Simulation summary

Calculations on Hg2Pb3SnTe6 [P3m1] with r²SCAN yield a calculated electronic band gap of 0.00 eV.
Calculations on YZnAl [P63/mmc] (-1.2% biaxial strain in the (0001) plane) with r²SCAN yield an out-of-plane strain ε_⊥ for the (0001) orientation of 1.162 %.
With rev-vdW-DF2, we obtain for C3Nb5Se6Ta [Cm] (remark: doubtful: it includes the strain energy of another functional's geometry) an E_form of -0.83 eV atom⁻¹.
Calculations on CrPZr [Pnma] with r²SCAN yield a near-Fermi-level density of states (DOS, window half-width ≈ 0.4 eV) of 0.406 states/eV per atom, a Voigt–Reuss–Hill shear modulus of 108.7 GPa, an E_Hill of 261.7 GPa, a largest local spin magnetic moment μ_spin of 2.733 μB, a Poisson's ratio (Voigt–Reuss–Hill average) of 0.204 and a longitudinal sound velocity v_l (polycrystalline) of 6.830 km s⁻¹.
With SG4, we obtain for Hg2Zn5S5Se2 [R3m] (remark: doubtful: it includes the strain energy of another functional's geometry) an E_form of -0.51 eV atom⁻¹.
With PET-MAD-S 1.6 (machine-learned potential), we obtain for F3HK4 [Pm-3m] a longitudinal sound velocity v_l (polycrystalline) of 4.857 km s⁻¹, an aggregate shear-wave velocity V_S of 2.868 km s⁻¹ and an elastic-constant Debye temperature T_D of 352.0 K.
With LDA, we obtain for Au2MoO4 [Fd-3m] a harmonic average of the effective mass of holes over crystal directions of 2.533 m_e.
With PBEsol, we obtain for Co2NiPt [Amm2] an E_form of -0.07 eV atom⁻¹.
With SevenNet-0 (machine-learned potential), we obtain for AlTi [C2/m] a volume of 17.9 Å³ per atom.
Calculations on C6Cl4Ru2Se6 [C2/m] (at 2 gigapascals) with DD-RSH-CAM yield a calculated electronic band gap of 2.76 eV.
Calculations on tungsten mononitride (WN) [P6_3/mmc] (constrained to the NbN lattice) with r²SCAN yield a near-Fermi-level density of states (DOS, window half-width ≈ 0.2 eV) of 0.484 states/eV per atom.
With OFR2, we obtain for Au3Ga2 [P-3m1] a near-Fermi-level density of states (DOS, window half-width ≈ 0.2 eV) of 0.294 states/eV per atom.